DFT results

Compound	Case	Theory	Remark	Result
amorphous form of InGaZnO4	H atom (neighbours Zn at 1.78 Å (which has 4 O), Zn at 1.84 Å (4 O); nearest O at 2.36 and 2.58 Å) with the most spin in its sphere at an O vacancy holding two H (charge +1; as two H on metals; the missing O was bonded to 2 In, 1 Ga and 1 Zn; nearest metals Ga at 2.1 Å, In at 2.2 Å, Zn at 2.3 Å, In at 2.5 Å and Zn at 3.2 Å)	r²SCAN	a learned potential made the glass; the structure isn't a minimum in HSE06; this form is never the stable one in HSE06	isotropic ¹H hyperfine coupling 739 MHz; principal ¹H hyperfine value (smallest in size) 737 MHz; principal ¹H hyperfine value (middle in size) 739 MHz; principal ¹H hyperfine value (largest in size) 740 MHz
interstitial H in amorphous In-Ga-Zn oxide (In:Ga:Zn = 2:2:1)	168-atom sample no. 1, Fermi level at the conduction band minimum, against ½H2	HSE06	a learned potential made the glass; not checked against measurements; the trap may ionise in a larger cell; includes a lasting rearrangement of the glass	formation energy at the most stable site (charge -1, as a hydroxyl beside two trapped electrons) 0.53 eV
isolated neutral Si–Ti atom pair	lowest electronic state found, head-on collision, by centre-of-mass energy	scalar-relativistic Hartree-Fock	not checked against measurements	distance of closest approach (at 3000 eV) 0.2842 Å
amorphous Al2O3 with 7.2 OH per nm²	MoO2Cl2 adsorbed on a full inhibitor layer of benzenethiol (bound by PhSH + OH* → C6H5S* + H2O; 2.7 per nm²), 1.11 nm² cell	optB88-vdW//r²SCAN+rVV10	not checked against measurements; one patch of a glass that a learned potential made; the slab has a lower form	molecular adsorption energy (negative if bound) -1.25 eV